PBE run on Dy3NiPd2Sn3 [P-62m] finished: cell volume per atom = 21.3 Å³/atom
r2SCAN run on orthorhombic strontium metaniobate [Pbcn] finished: formation enthalpy = -3.12 eV/atom
an independent-particle absorption spectrum (r²SCAN+rVV10, shifted to G0W0's gap) run on orthorhombic Rb₅NaSe₃ [Amm2], gap: G0W0, wavelength: 589, thickness: 500 finished: νd = 19.4
r2SCAN run on tetragonal V₂Ru₄GaAs [P4/mmm] finished: elastic shear modulus = 123 GPa, Young's modulus E = 316 GPa
G0W0@HSE06 run on tetragonal CsRbH₂ [P4/mmm], start: HSE06 finished: smallest direct quasiparticle gap from G0W0 on top of HSE06 = 4.79 eV, minimum direct gap minus fundamental gap (G0W0 on HSE06) = 0.00 eV
PBE run on hexagonal Ti₂BBi₂ [P6₃/mmc] finished: formation enthalpy = -0.34 eV/atom
the learned potential PET-OMATPES run on Cs3LiNi2O4 [I4/mmm] finished: ΔE_MLIP (lowest alternative structure found minus the crystal, each at its MLIP-relaxed geometry) = -117 meV/atom
PBE run on tetragonal TaWS [P4/nmm] finished: magnetization M = 0.00 Bohr magnetons per atom